Calculated properties

When the band of the antisymmetric C-H stretch of CH3 bonded to C (2 modes per cell) at the reacting site after the step O-H* + SiMe3(OEt) → O-SiMe2(OEt)* + CH4 on Q³ α-cristobalite SiO2(101) surface (4.9 SiOH nm⁻²) (1.6 nm² per periodic cell) is calculated with DFT-PBEsol (remark: the product may have lower forms), the bond length averaged over the stretching bonds is 1.102 Å. When the band of the C-H stretch of CH bonded to two C and Ru (the higher in wavenumber of 2 such; 2 modes per cell) at the reacting site after the step Ru(chd)(CO)3 → Ru(chd)(CO)2* + CO (chd = 1,3-cyclohexadiene) on β-Si3N4(0001) surface terminated with 6.0 NH2 and 6.0 NH per nm² (1.5 nm² per periodic cell) is calculated with DFT-PBEsol (remark: the product may have lower forms), the bond length averaged over the stretching bonds is 1.095 Å. We ran r2SCAN+rVV10 on the band of the S-H stretch of weakly hydrogen-bonded SH bonded to Ge (one mode per cell) at the reacting site before the step S-H* + HfCl4 → S-HfCl3* + HCl on fully passivated Ge(100)-2×1 with one SH on each dimer atom along one side of the row and one H on each along the other (1.3 nm² per periodic cell) and found that its bond length averaged over the stretching bonds is 1.350 Å, its Cartesian force constant of the bonded pair projected onto the bond axis is 23.9 eV/Å² and its hydrogen-bonded H···S separation is 2.75 Å. We ran rev-vdW-DF2 on the band of the symmetric Si-C stretch of C bonded to four Si (mixed with the motion of the slab's own bonds; skeletal bend at C bonded to four Si; one mode per cell) at the reacting site after the step SiH2Cl2(g) → SiHCl2* + H* (at the two atoms of one dimer (bare Si and bare C)) on clean 2×1-reconstructed Si(001) surface (2.4 nm² per periodic cell) (remark: the product may have lower forms) and found that its bond length averaged over the stretching bonds is 1.972 Å. When the band of the antisymmetric Si-C stretch of CH3 bonded to Si (mixed with the Al-O stretch of OH bonded to two Al; rock of CH3 bonded to Si; 2 modes per cell) at the reacting site before the step O-SiMe3* + AlMe3 → O-AlMe2* + SiMe4 (earlier: SiMe3(NMe2) binds at O-H and loses NMe2 as HNMe2) on OH-terminated α-Al2O3(0001) with 15.3 bridging OH nm⁻² (1.4 nm² per periodic cell) is calculated with rev-vdW-DF2, the bond length averaged over the stretching bonds is 1.893 Å. When the band of the antisymmetric Ru-N stretch of N bonded to two C and two Ru (mixed with the skeletal bend at N bonded to two C and two Ru; one mode per cell) at the reacting site after the step NMe2* → MeN=CH2* + H* (earlier: NMe2 is adsorbed alone) on bare Ru(0001) (1.0 nm² cell) is calculated with DFT-PBEsol (remark: the product may have lower forms), the bond length averaged over the stretching bonds is 2.087 Å. When the band of the antisymmetric C-H stretch of CH3 bonded to Si (4 modes per cell) at the reacting site after the step SiMe3* → SiMe2* + Me* (earlier: SiMe3(NMe2) dissociates at its bond to NMe2) on clean Al(111) surface (1.1 nm² per periodic cell) is calculated with DFT-PBEsol (remark: the product may have lower forms), the bond length averaged over the stretching bonds is 1.105 Å. We ran rev-vdW-DF2 on the band of the C-H stretch of CH3 bonded to N (mixed with the antisymmetric C-H stretch of CH3 bonded to N; the higher in wavenumber of 2 such; 3 modes per cell) at the reacting site after the step Ti(NMe2)4 → Ti(NMe2)3* + NMe2* on bare Ir(111) (1.0 nm² cell) (remark: the product may have lower forms) and found that its bond length averaged over the stretching bonds is 1.108 Å. When the band of the antisymmetric C-H stretch of CH3 bonded to Mo and Si (2 modes per cell) at the reacting site after the step SiMe3(NMe2) → SiMe3* + NMe2* on clean Mo(110) surface (1.1 nm² per periodic cell) is calculated with r2SCAN+rVV10 (remark: the product may have lower forms), the bond length averaged over the stretching bonds is 1.094 Å and the Cartesian force constant of the bonded pair projected onto the bond axis is 30.2 eV/Å². We ran rev-vdW-DF2 on the band of the C-C stretch of CH bonded to two C and W (mixed with the bend of CH bonded to two C and three W; the lower in wavenumber of 2 such; 2 modes per cell) at the reacting site after the step RuCp2 → Ru(C5H5)* + C5H5* on clean W(110) surface (1.1 nm² per periodic cell) (remark: the product may have lower forms) and found that its bond length averaged over the stretching bonds is 1.479 Å. When the band of the antisymmetric W-F stretch of F bonded to W (mixed with the W-O stretch of OH bonded to Ga and W; the lower in wavenumber of 2 such; one mode per cell) at the reacting site after the step O-WF5* + H2O → O-WF4(OH)* + HF (earlier: WF6 binds at O-H and loses F as HF) on amorphous InGaZnO4 surface carrying 6.9 × 10¹⁴ OH/cm² (1.2 nm² per periodic cell) is calculated with r2SCAN+rVV10 (remark: one small patch, and a learned potential made the glass; the product may have lower forms), the bond length averaged over the stretching bonds is 1.925 Å, the Cartesian force constant of the bonded pair projected onto the bond axis is 15.8 eV/Å² and the proportion of the band due to the named motion is 37 %. We ran rev-vdW-DF2 on the band of the Mo-Cl stretch of Cl bonded to Mo (one mode per cell) at the reacting site before the step O-H* + O-MoO2Cl* → (O)2MoO2* + HCl (earlier: MoO2Cl2 binds at O-H and loses Cl as HCl) on hydroxylated monoclinic HfO2(001) slab carrying 7.6 bridging OH groups per square nanometer (1.1 nm² per periodic cell) and found that its bond length averaged over the stretching bonds is 2.372 Å.